Calculated properties

YMg₁₄Si (space group #38) was studied in r2SCAN meta-GGA, where its nearest neighbours (Mg–Si) equals 2.95 Å, its nearest neighbours (Mg–Mg) equals 2.98 Å and its nearest neighbours (Y–Si) equals 3.09 Å.

Within r2SCAN meta-GGA, Li₈HfO₆ (space group #148) is found to have a nearest neighbours (Li–O) of 1.87 Å and a nearest neighbours (Hf–O) of 2.10 Å.